Computed values

| Formula | Symmetry | Case | Functional | Remark | Substitution energy [eV] |
|---|---|---|---|---|---|
| Sc5Pt4Sn | P4/mmm | Ti substituting for Sc (site 3 of 3), 1 in 20 | DFT (PBEsol) | doubtful | 0.99 |